First-principles data

InBAl4P2Sb4 [#25], 2:2 superlattice by r2SCAN -> calculated band-gap energy 0.00 eV